| compound | space group | case | functional | remark | result |
|---|---|---|---|---|---|
| orthorhombic Ag₂F₂O₆Se₂Zr | Cmce | S_F center, 8f (0, 0.09, 0.12) | r2SCAN with HSE06 band edges | further charges may be stable | full width at half maximum of the emission band at room temperature for electron capture at charge 0 0.49 eV |
| (110)-oriented cubic nickel gallium oxide Ni₂GaO₄ surface | Fd3̄m | NiGaO₂-terminated, with O beneath | DFT (r2SCAN) | - | work function Φ 5.28 eV |